Computed values

amorphous In-Zn-O with In:Zn = 1:1, O atom (bonded to 2 In and 1 Zn; 3.69 Å from the defect) at an O vacancy holding one H (charge -1; as H on metal; the missing O was bonded to 3 In; nearest metals In at 2.1 Å, In at 2.2 Å, In at 2.3 Å, Zn at 3.1 Å and Zn at 3.2 Å) | r2SCAN (remark: not checked against measurements; a learned potential made the glass; it may ionize in a larger cell; metals trap two of the electrons, and in HSE06 such forms are almost never as stable as charge +1; without the cell's charged background, about 0.2 eV higher per unit of positive charge; with the core hole its sign may differ) | O 1s binding energy shift in the initial-state approximation, relative to the O mean in the pristine film -0.23 eV | initial-state oxygen 1s core-electron binding energy minus that of the same atom without the defect -0.03 eV